DFT results

crystal & symmetry & system & theory & result \\
\hline
In2Ga2AlP5 & R3m & - & PBE & lattice constant a 4.019 Å; lattice constant c 49.38 Å; density 3.974 g/cm³; mean distance to the nearest neighbour 2.427 Å; shortest distance between two atoms 2.377 Å \\
monoclinic Ag$_{4}$PdCuSn$_{2}$ & Pm & gold on the palladium site, site fraction 1/4 & PBEsol & density of states within about 0.4 eV of the Fermi level 0.298 states/eV per atom \\